DFT results

According to WC, Li(Na) in monoclinic NaNiSO4F in C2/c (1-in-4 replacement) (remark: not the ground state; doubtful: it includes the strain energy of another functional's geometry) has a substitutional energy of 0.02 eV.
At the DFT-r2SCAN level, Ag(Nb) in rocksalt niobium carbide in Fm-3m (1-in-16 replacement) shows a substitutional energy of 6.32 eV.
At the DFT-r2SCAN level, O(F) (site 1 of 3) in monoclinic SrMnF5 in C2/c (1-in-20 replacement) (remark: not the ground state) shows a substitutional energy of 2.13 eV.
According to vdW-DF2, Sc(Ca) in rhombohedral CaCu3Se3 in R-3 (1-in-4 replacement) (remark: doubtful: it includes the strain energy of another functional's geometry) has a substitutional energy of 0.25 eV.
According to r2SCAN-L, C substituting for P (site 2 of 2) in GaAl6P4As3 in Imm2 (1 in 8) (remark: doubtful: it includes the strain energy of another functional's geometry) has a substitutional energy of 2.43 eV.
At the DFT-HSE06 level, Sb substituting for Ge (site 1 of 2) in Y8Ge5Te in I-4 (1 in 10) shows a substitutional energy of -0.32 eV.
At the DFT-r2SCAN level, Re(Mn) (site 1 of 2) in tetragonal Ti3Mn2 in P4/mmm (1-in-16 replacement) (remark: doubtful: the cells may be in different spin or electronic states, so their differences needn't come from the stated change) shows a substitutional energy of -0.71 eV.
At the PET-OMat-S (machine-learned potential) level, Si substituting for Al (13-fold site) in Ti6Pt7Al16 in Fm-3m (1 in 16) shows a substitutional energy of 1.06 eV.